Crystal, Symmetry, Case, Method, Remark, Result
PdNi2Ge4, R-3m, -, PBEsol, -, volume 15.0 Å³ per atom
Ta2NbWRu2, Cmmm, +3% uniaxial strain along [001], PBEsol, -, "density of states within about 0.2 eV of the Fermi level 0.657 states/eV per atom; energy relative to the unstrained cell 9.591 meV/atom; uniaxial stress, positive in tension 6.703 GPa"
In4Se3S, R3m, "+1% uniaxial strain along [11-20], other dimensions held", rVV10, -, lowest optical phonon at the zone centre (negative if imaginary) 19.23 cm⁻¹
Sr2MgAl, P4mm, -, SevenNet-0 (machine-learned potential), without LO-TO splitting, top optical phonon 198 cm⁻¹
zinc-blende BeSe, F-43m, -2.4% biaxial strain in the (111) plane, HSE06, -, volume 16.4 Å³ per atom
Cs2NaGaI4, P2/m, -, PET-OMat-S (machine-learned potential), -, shear modulus (Hill average) 5.28 GPa; Young's modulus (Hill average) 13.66 GPa; Poisson's ratio (Hill average) 0.294; longitudinal speed of sound in a polycrystal 2.176 km/s; transverse speed of sound in a polycrystal 1.175 km/s; elastic Debye temperature 108.2 K
Ba2LuSbO6, Fm-3m, -, PBEsol, without LO-TO splitting, top optical phonon 756 cm⁻¹
1T-TaSe2, P-3m1, -2% uniaxial strain along [1-100], r²SCAN+D3(BJ), -, "density of states within about 0.2 eV of the Fermi level 0.490 states/eV per atom; mean Fermi velocity 5.489 10⁵ m/s; energy relative to the unstrained cell 3.935 meV/atom; uniaxial stress, positive in tension -2.915 GPa"
Zn3Ge, Pm-3m, -, PBEsol, -, energy of formation 0.12 eV per atom
CdZn3TeSe3, Pm, -, BEEF-vdW, -, energy of formation -0.62 eV per atom
RbLiGa2S4, I-4, +2% biaxial strain in the (100) plane, r2SCAN, -, "energy relative to the unstrained cell 3.213 meV/atom; mean in-plane stress, positive in tension 1.053 GPa"
SOCl2, P21/m, -, rVV10, without LO-TO splitting, top optical phonon 1173 cm⁻¹
Ba3La4O9, R-3, -, AM05, doubtful: it includes the strain energy of another functional's geometry, energy of formation -3.11 eV per atom
Cu2C4N2H4IBr, P1, -, LDA, doubtful: it includes the strain energy of another functional's geometry, energy of formation -0.18 eV per atom
SnPbSeTe, Pmm2, -, HSE06, -, energy of formation -0.41 eV per atom
Sb2SSeTe, P21/m, +3% biaxial strain in the (010) plane, MACE-MPA-0+D3(BJ) (machine-learned potential), without LO-TO splitting, top optical phonon 231 cm⁻¹